Simulation summary

Crystal  Space group  System  Theory  Energy of formation [eV]
AuBiSb  C2  neutral Bi vacancy, Bi-rich  r2SCAN+rVV10  0.82
UPt8  #139  V_Pt^{0} defect, platinum-rich environment  r2SCAN+rVV10  0.94
Ca2Pt2Ge  #15  V_Ca^{0} defect, calcium-rich environment  r²SCAN  2.41
Hf3IrN  #63  V_N^{0} defect, nitrogen-rich environment  r²SCAN  4.54
Hf5Ir3  #178  V_Ir^{0} defect, iridium-rich environment  r²SCAN  3.96
Cu6InO8  #225  V_O^{0} defect, oxygen-rich environment  r²SCAN  2.42
Cu3Au-type Pt3Sn  -  V_Pt^{0} defect, platinum-rich environment  LDA  0.69
KSnO2  P-1  neutral Sn vacancy, Sn-rich  r²SCAN  4.54